Q: What does DFT (LDA) give for a 2D sheet of ordered SnTe0.125S0.375Se0.5 (remark: doubtful: the cell and its end members may not have kept one structure)?
A: The E_mix (reference: Sn2SSe and Sn2TeSe sheets of the same type) is 0.600 meV atom⁻¹.